Calculations on SrGeTeO6 in P312, #149 with r2SCAN yield a Fröhlich coupling α of the electrons of 2.18, a binding of the electrons' large polaron of 133.7 meV, a mean energy of the longitudinal polar phonons of 60 meV, an electronic permittivity behind the polarons of 3.22 and a static permittivity behind the polarons of 9.0.